Task: estimate the HSE06 result for Ga₂N₄Sr₃ (space group Pnna, #52) (carriers: electrons).
Answer: minimum direct CB1–CB2 splitting near the CBM (HSE06, up to 5 eV) 1.20 eV

Task: estimate the HSE06 result for CdGe₂P₄Zn (space group I-4, #82) (carriers: electrons).
Answer: minimum direct CB1–CB2 splitting near the CBM (HSE06, up to 5 eV) 0.22 eV

Task: estimate the HSE06 result for As₄HgIn₄Se (space group R3m, #160).
Answer: minimum direct CB1–CB2 splitting near the CBM (HSE06, up to 5 eV) 1.15 eV

Task: estimate the HSE06 result for Cl₃SrTl (space group Cmcm, #63).
Answer: minimum direct CB1–CB2 splitting near the CBM (HSE06, up to 5 eV) 0.58 eV

Task: estimate the HSE06 result for Ga₄GeSb₂Te (space group I-42m, #121).
Answer: minimum direct CB1–CB2 splitting near the CBM (HSE06, up to 5 eV) 0.43 eV

Task: estimate the HSE06 result for AlAuSe₂ (space group I-42d, #122).
Answer: minimum direct CB1–CB2 splitting near the CBM (HSE06, up to 5 eV) 1.66 eV

Task: estimate the HSE06 result for tolovkite (IrSSb) (space group P2₁3, #198).
Answer: minimum direct CB1–CB2 splitting near the CBM (HSE06, up to 5 eV) 0.04 eV and limited conduction-band DOS effective mass from HSE06 2.228 m_0